DFT results

a-SiO$_{2}$ surface at a coverage of 4.1 OH/nm², band of the antisymmetric Si-O stretch of O bonded to two Si (one mode per cell) at the reacting site after the step O-H* + SiPh(OMe)3 → O-SiPh(OMe)2* + MeOH, cell covering 1.5 square nanometres by r²SCAN+rVV10 (remark: not checked against measurements; one small patch, and a learned potential made the glass; the product may have lower forms) -> out-of-plane IR intensity per cell 230 km/mol
hydrogen-terminated silicon (100)-(2×1) with one hydrogen atom at each end of every dimer, band of the rock of CH3 bonded to Al (the 2nd highest in wavenumber of 3 such; 2 modes per cell) at the reacting site after the step Si-H* + AlMe3 → Si-AlMe2* + CH4, cell covering 1.2 square nanometres by rev-vdW-DF2 (remark: not checked against measurements; the product may have lower forms) -> out-of-plane IR intensity per cell 0.3 km/mol